Simulation summary

We ran HSE06 on V_O defect in the interface region of HfSiO4 on Si(001) (0.7 Å into the amorphous HfSiO4 from interface 2, the lower (001) face of Si against HfSiO4, at a site bonded to 2 Hf + 1 Si) (remark: one site in one model; not converged with the cell's size; a lower structure may be missing; this method missed its lab check; includes rebonding) and found that its configuration-coordinate difference ΔQ between the +2 and 0 charge states is 17.3 amu^½ Å.
When Ta at the Ti position in rutile (TiO2) (net spin 0 μB at charge +1 and 1 μB at charge 0) is calculated with DD-r²SCAN (remark: depends on the cell's size), the configuration-coordinate difference ΔQ between the q = +1 and q = 0 equilibrium geometries is 1.52 amu^½ Å and the maximum atomic displacement between charge states +1 and 0 is 0.08 Å.
We ran HSE06 on Tc at the Si position in beta-Si3N4 in P63/m, no. 176 (net spin 1 μB at charge -2 and 0 μB at charge -3, in a metastable form at charge -2) (remark: one charge is never the lowest (negative U)) and found that its configuration-coordinate difference ΔQ between the q = -2 and q = -3 equilibrium geometries is 1.81 amu^½ Å and its maximum atomic displacement between charge states -2 and -3 is 0.15 Å.
We ran HSE06 on interstitial H near the interface of GeO2 on Ge(001) (5.0 Å into the amorphous GeO2 from interface 1, bonded to 1 O at charge +1, bonded to 1 O at charge -1) (remark: one site in one model; a metastable level; the H stays a proton, with its electrons on the stack's own atoms; not converged with the cell's size; its depth differs with its charge; this method missed its lab check; includes rebonding) and found that its configuration-coordinate difference ΔQ between the +1 and 0 charge states is 12.7 amu^½ Å.
We ran r2SCAN on P on O's site in wurtzite ZnO in P63mc (net spin 0 μB at charge +1 and 1 μB at charge 0) (remark: one charge is never the lowest (negative U); the spin is unsure) and found that its configuration-coordinate difference ΔQ between the q = +1 and q = 0 equilibrium geometries is 8.63 amu^½ Å and its maximum atomic displacement between charge states +1 and 0 is 0.94 Å.
We ran HSE06 on Ti at the Hf position in ordered Hf0.5Zr0.5O2 in Pc, no. 7 (net spin 1 μB at charge +1 and 0 μB at charge 0) (remark: the same atoms are lower as another defect) and found that its configuration-coordinate difference ΔQ between the q = +1 and q = 0 equilibrium geometries is 3.02 amu^½ Å and its maximum atomic displacement between charge states +1 and 0 is 0.24 Å.
We ran r2SCAN on In at the Ga position complexed with the H interstitial in GaN (net spin 1 μB at charge 0 and 0 μB at charge -1, in a metastable form at charge 0) (remark: one charge is never the lowest (negative U); the pair isn't bound at some charges) and found that its configuration-coordinate difference ΔQ between the q = 0 and q = -1 equilibrium geometries is 1.98 amu^½ Å and its maximum atomic displacement between charge states 0 and -1 is 0.19 Å.
When nitrogen vacancy (V_N) close to the interface between amorphous Al2O3 and amorphous Si3N4 (1.2 Å into the amorphous Si3N4 from interface 2, at a site bonded to 3 Si) is calculated with HSE06 (remark: one site in one model; the defect moves or rebonds away from this site; this method missed its lab check; includes rebonding), the configuration-coordinate difference ΔQ between the +1 and -1 charge states is 12.3 amu^½ Å.
When an O vacancy near the interface of SiO2 on polar Al0.25Ga0.75N surfaces (2.6 Å into the amorphous SiO2 from interface 1, the metal face, (0001), of Al0.25Ga0.75N against SiO2, at a site bonded to 2 Si) is calculated with HSE06 (remark: one site in one model; a metastable level; this method missed its lab check; includes rebonding), the configuration-coordinate difference ΔQ between the +2 and +1 charge states is 9.2 amu^½ Å.
When Ir at the Al position in AlN (net spin 0 μB at charge +2 and 1 μB at charge +1) is calculated with r2SCAN, the configuration-coordinate difference ΔQ between the q = +2 and q = +1 equilibrium geometries is 1.38 amu^½ Å and the maximum atomic displacement between charge states +2 and +1 is 0.13 Å.
We ran HISS on Ag at the Mg position in MgO (net spin 2 μB at charge +1 and 1 μB at charge 0) and found that its configuration-coordinate difference ΔQ between the q = +1 and q = 0 equilibrium geometries is 1.36 amu^½ Å and its maximum atomic displacement between charge states +1 and 0 is 0.17 Å.
We ran DD-r²SCAN on interstitial Mo in zinc-blende GaAs in F-43m (net spin 2 μB at charge +2 and 1 μB at charge +1) and found that its configuration-coordinate difference ΔQ between the q = +2 and q = +1 equilibrium geometries is 2.57 amu^½ Å and its maximum atomic displacement between charge states +2 and +1 is 0.12 Å.